{"compound": "first intermediate in silicon nitride wet etching, modeled as aqueous Si-N hydrolysis of the Si(OH)3-NHSiH3 cluster with assistance from NH3", "system": "3 further explicit waters, etchant at 1 mol/L, associative path; at this point: adduct", "method": "B3LYP-D4/C-PCM", "Si-N distance (bond to the leaving group) [Å]": 1.745}
{"compound": "reaction of NbCl5 with SiH2Cl2 to form Nb(SiHCl2)Cl4 and HCl in the gas phase", "method": "PW6B95-D3(BJ)//ωB97X-D3(BJ)", "remark": "not checked against measurements", "activation enthalpy at 298 K (from separated reactants, singlet path) [kJ/mol]": 110.3}
{"compound": "Sc3MgRu2", "space_group": "P4/mmm, #123", "system": "r2SCAN structure", "method": "HSE06 + Boltzmann transport with a constant mean free path", "remark": "not checked against measurements", "transverse orbital magnetoresistance Δρ/ρ (averaged over three axes, with field times mean free path at 100 T nm) [%]": 1.4, "transverse orbital magnetoresistance Δρ/ρ (averaged over three axes, with field times mean free path at 1000 T nm) [%]": 30, "longitudinal orbital magnetoresistance Δρ/ρ (averaged over three axes, with field times mean free path at 100 T nm) [%]": 0.22, "longitudinal orbital magnetoresistance Δρ/ρ (averaged over three axes, with field times mean free path at 1000 T nm) [%]": 5.1}
{"compound": "perovskite SrTiO3 with 1 Mg and 2 Ta both substituting for Ti per 8 formula units", "system": "lowest arrangement found, stress-free, space group P1", "method": "r2SCAN+rVV10", "remark": "not checked against measurements; its symmetry isn't settled", "mean bond length of Sr [Å]": 2.738, "shortest bond of Sr [Å]": 2.568, "effective coordination number of Sr": 11.0, "largest displacement of Sr from its ideal site [Å]": 0.10, "mean bond length of Mg [Å]": 2.044, "shortest bond of Mg [Å]": 2.031}
{"compound": "gaseous Ni(CO)(PH3)", "system": "name: carbonyl(phosphine)nickel", "method": "binary-encounter-Bethe (BEB) theory on Hartree-Fock orbitals with an ωB97M-V threshold", "remark": "not checked against measurements; its ionization threshold is unsure; Hartree-Fock's electronic state may differ from DFT's", "total electron-impact ionization cross section at 8 eV [Å²]": 0.123, "total electron-impact ionization cross section at 10 eV [Å²]": 0.350, "total electron-impact ionization cross section at 12 eV [Å²]": 0.777, "total electron-impact ionization cross section at 15 eV [Å²]": 1.61, "total electron-impact ionization cross section at 20 eV [Å²]": 3.61, "total electron-impact ionization cross section at 30 eV [Å²]": 6.81}
{"compound": "the reaction Al(CH3CH(CH2)CH3)(MeCp)* → Al(MeCp)* + CH3CH(CH2)CH3* on Al/Sc-terminated Al3Sc(111)", "method": "rev-vdW-DF2", "Al-C distance in the transition state (breaking bond) [Å]": 2.78, "magnitude of the transition state's imaginary frequency (rigid slab) [cm-1]": 104, "net Bader charge on the adsorbate in the transition state [e]": -0.77, "zero-point correction to the forward barrier [eV]": 0.00}
{"compound": "amorphous Al2O3 with 7.2 OH per 100 Å² of surface", "system": "reaction O-H* + Mo(cht)(CO)3 → O-Mo(CO)3(cht·H)* (Mo(cht)(CO)3 = tricarbonyl(cycloheptatriene)molybdenum), 1.11 nm² cell", "method": "optB88-vdW//r2SCAN+rVV10", "remark": "r2SCAN+rVV10 missed its lab check on barriers; a lower path may exist; one patch of a glass that a learned potential made; the slab has a lower form", "activation barrier (from the adsorbed state) [eV]": 1.42, "transition-state energy (relative to the separated reactants) [eV]": 0.15}
{"compound": "the reaction Ti(N(CH3)2)2* → Ti(N(CH3)2)* + N(CH3)2* on Si/Ti-terminated Ti5Si3(0001)", "method": "RPBE//rev-vdW-DF2", "remark": "this method puts whole depositions too far uphill; its magnetic state may differ from rev-vdW-DF2's; the program warned about an electronic state", "reaction energy (each species adsorbed separately) [eV]": 0.17}